Simulation summary

| compound | space group | functional | remark | lattice thermal conductivity along the a axis at 300 K from the Boltzmann transport equation with HSE06 [W/(m K)] | lattice contribution to the thermal conductivity along b at 300 K (Boltzmann transport, HSE06 hybrid functional) [W/(m K)] | HSE06 κ_ph(300 K) along the crystallographic c axis from the Peierls–Boltzmann equation [W/(m K)] | orientation-averaged phonon thermal conductivity at 300 K excluding phonon-isotope scattering (BTE with the HSE06 hybrid functional) [W/(m K)] | lattice thermal conductivity along the most conductive direction at 300 K from the Boltzmann transport equation with HSE06 [W/(m K)] |
|---|---|---|---|---|---|---|---|---|
| Bi2FeGaO6 | No. 1 | HSE06 hybrid DFT | without scattering by spins | 2.47 | 2.29 | 2.25 | 2.51 | 3.47 |